* vapor-phase conversion of AlF3 to Al(CH3C(O)O)F2 by protonolysis with CH3C(O)OH (byproduct HF): ωB97M-V//ωB97X-D3(BJ) transmission coefficient κ (Eckart tunneling, highest TS, 100 °C) 1, transmission coefficient κ (Eckart tunneling, highest TS, 200 °C) 1, transmission coefficient κ (Eckart tunneling, highest TS, 300 °C) 1, transmission coefficient κ (Eckart tunneling, highest TS, 400 °C) 1
* otherwise H-covered AlN(0001), reaction Ga(C2H5)3(g) + NH2* → NH(Ga(C2H5)2)* + C2H6(g) (exchange with a surface group; the two bonds swap partners) at a surface Al atom, H on three top atoms in four, a neighbouring Al bears H, 1.00 nm² cell: ωB97M-V//r2SCAN+rVV10 (remark: not checked against measurements; the surface rearranged as it relaxed) net reaction energy including product desorption, from separated reactants to separated products -1.29 eV, reaction energy ΔE, separated reactants → adsorbed products (before desorption) -2.03 eV, energy cost of desorbing the gaseous product from the surface 0.74 eV
* rutile MgF2 (P4_2/mnm), Ir atom occupying a Mg lattice site, with the pure elements as reservoirs: rev-vdW-DF2 with HSE06 band edges (remark: not checked against measurements) E_form (EF at midgap) 9.13 eV, lowest-formation-energy charge state at midgap 1 e
* added K atom in a-Mo2C, relaxed from the largest voids, mean over sites: r2SCAN (remark: a learned potential made the glass) QTAIM charge of K at the saddle point of the hop with the smallest migration barrier 0.49 e, volume of the Bader basin of K at the easiest hop's saddle 13.3 Å3, magnetic moment of K at the easiest hop's saddle 0 μ_B, d_min(K–X), X = any atom, at the lowest-energy-barrier saddle point 2.40 Å
* a-In-Zn-O (cation ratio In:Zn = 5:1), In atom (neighbours O at 2.02, 2.14, 2.21, 2.22, 2.37 and 2.51 Å; nearest metal In at 3.25 Å; 4.41 Å from the defect) at an O vacancy with one H 2.5 Å away (charge 0; as H on metal; the missing O was bonded to 3 In and 1 Zn; the metals nearest to the vacant site are In at 2.0 Å, In at 2.4 Å, In at 2.5 Å, In at 2.5 Å and Zn at 3.7 Å): r2SCAN (remark: a learned potential made the glass; it may ionize in a larger cell; this form is never the stable one in HSE06) s-like net spin within the atom's PAW radius 0.002 electrons, l = 1 projected spin population in the atom's PAW augmentation sphere 0.001 electrons, nd↑ − nd↓ in the atom's PAW sphere 0.001 electrons
* Si, interstitial Cr adjacent to a substitutional Au impurity, charge +1, spin 1, about C3v symmetry, nucleus: Si with 4 Si at 2.35 to 2.36 Å, 8.21 Å from the atom with the most spin, mean of 3 alike: PBEsol on HSE06 geometries (remark: may be spin-contaminated; the isotropic part lacks core polarization) ²⁹Si Fermi contact term 4.37 MHz, ²⁹Si anisotropic HFCC A_aniso (A∥ = A_iso + 2A_aniso) 1.33 MHz
* gas-phase oxidative addition CoCp(CO) + GeH4 → CoH(GeH3)Cp(CO): collision-limit rate theory on ωB97M-V//ωB97X-D3(BJ) (remark: this method missed its lab check on rates; no saddle was found, and the real rate may be far lower; needs a change of spin, so may be far slower; may be far slower at low pressure) log10 of an upper bound on the reaction probability per collision (300 °C, singlet path, high-pressure limit) -0.1, log10 of an upper bound on the reaction probability per collision (400 °C, singlet path, high-pressure limit) -0.3
* clean (0001)-oriented ruthenium surface, one impact of a neutral 50 eV Ar atom, incident along the normal, aimed at a point 0.1 Å from the middle of the widest gap between the top atoms, on a line that passes 1.46 Å from Ru at the top and 1.58 Å from Ru at the top, slab at 0 K, depths below the host's highest atom, negative above it: r2SCAN molecular dynamics (remark: one trajectory, not a mean) kinetic energy (KE) of the substrate atoms at a simulation time of 28.8 fs 9.07 eV, kinetic energy (KE) of the substrate atoms at a simulation time of 38.7 fs 22.78 eV, kinetic energy (KE) of the substrate atoms at a simulation time of 59.6 fs 19.23 eV, kinetic energy (KE) of the substrate atoms at a simulation time of 87.7 fs 16.95 eV, kinetic energy (KE) of the substrate atoms at a simulation time of 114 fs 11.38 eV, kinetic energy (KE) of the substrate atoms at a simulation time of 140.1 fs 10.15 eV
* aqueous-phase Si–O bond cleavage of Si(NH2)2(OH)–OSiH3 (silicon oxynitride cluster) by HF2⁻ in the presence of NH4⁺, 3 further explicit waters, etchant at 1 mol/L, its parts already together, associative path: ωB97M-V/SMD//B3LYP-D4 (remark: this method missed its lab check) G_rel of the 3rd intermediate (adduct, T = 25 °C, zero at isolated reactants) -72.4 kJ/mol, free energy of the Si–O bond-breaking transition state TS4 relative to the isolated reactants at 25 °C 16.7 kJ/mol, free energy of the product complex with respect to the isolated reactants at 25 °C 5.3 kJ/mol
* the third intermediate in the aqueous oxidation of the In-As bond of In(OH)2(H2O)-AsH2 (a cluster model of InAs) by H2O2, no further explicit waters, etchant at 1 mol/L, multistep oxidation; at this point: with the bond whole and a new group other than water on the metal after the oxidant has split: B3LYP-D4/C-PCM length of the In–As bond to the leaving group 2.868 Å
* the aqueous cleavage of the Si-N bond of Si(CH3)(NH2)2-NHSiH3 (a cluster model of SiCN) by OH⁻ with N(CH3)4⁺, 3 further explicit waters, etchant at 1 mol/L, its parts already together, associative path: LC-ωPBE-D3(BJ)/SMD//B3LYP-D4 (remark: this method missed its lab check; the change with temperature is unreliable; ωB97M-V's Si-N barriers are far below those from measured etch rates) log10 of the Eyring rate constant per bond (s⁻¹) at 80 °C and 1 M preassociated etchant 0.2
* single O vacancy near where Al2O3 meets the In-terminated (001) face of InP, 3.3 Å into the amorphous Al2O3 from interface 2, the lower cation-terminated (001) face of InP against Al2O3, at a site bonded to 3 Al: r2SCAN (remark: one site in one model; one charge is only metastable; a nearby site is lower; a lower state of another sort isn't counted; includes a wider rearrangement of the stack; a lower structure may be missing; the same calculation in HSE06 missed its lab check) defect transition level (+2/+1) above EV of InP 1.64 eV, defect transition level (+2/0) above EV of InP 1.19 eV